DFT results

Q: What does r2SCAN+rVV10 give for the reaction Sn-O + H2O → Sn-OH + H-O of one molecule with one Sn-O bond in glassy SnO2 (at one 2.22 Å bond picked as typical, with the attacked Sn bonded to 7 O, and the leaving O to 3 Sn at angles of 113° and 139° to the bond, with the molecule beside it, before it reacts) (remark: a learned potential made the glass; other bonds change too)?
A: The Bader charge on the attacked Sn atom is 2.59 e, the net Bader charge on the departing O is -1.29 e, the q_Bader(O of the molecule) is -1.36 e and the net Bader charge on the transferring H is 0.67 e.